crystal  space group  case  method  remark  result
CsCl-type LaHg  Pm-3m  (110) surface, 13.8 Å film  r2SCAN  -  density of electronic states g(E) within roughly 0.2 eV on either side of the Fermi level 1.163 states/eV per atom
Mg4STe3  P3m1  antimony dopant on a tellurium site (Sb_Te) (site 3 of 3), 1 in every 12 substituted  r²SCAN+rVV10  doubtful: the moment doesn't fit the electron count, so bands are partly filled on this k-mesh  total spin magnetic moment of the cell 0.778 μ_B; largest single-site spin moment (m_max) 0.218 μ_B